Calculated properties

1. single-silanol-terminated (101) surface of α-cristobalite SiO2 with a hydroxyl density of 4.9 nm⁻², etch step (*O)3SiBr + H2O(g) → (*O)2SiBr(OH) + *OH (H2O breaking the Si-O back bond), A_cell = 1.63 nm²: HSE06-D3(BJ)//r2SCAN+rVV10 (remark: r2SCAN+rVV10 missed its lab check on barriers; a lower path may exist) energy barrier from the adsorbed reactants to the transition state 1.90 eV, E(TS) − E(separated reactants) 1.30 eV, reverse barrier 0.27 eV
2. bare silicon (001) wafer surface, 2×1 reconstructed, reaction Si2H6(g) → Si2H5* + H* (dissociative adsorption) at neighbouring atoms of two dimers in one row (bare Si and bare Si), in-plane supercell area 2.36 nm²: HSE06-D3(BJ)//r2SCAN+rVV10 (remark: r2SCAN+rVV10 missed its lab check on barriers) activation barrier from the adsorbed state 0.21 eV, apparent activation energy (TS relative to the separated reactants) -0.62 eV, reverse barrier 1.69 eV, maximum uphill energy along the reaction pathway, from any state to any later one 0.21 eV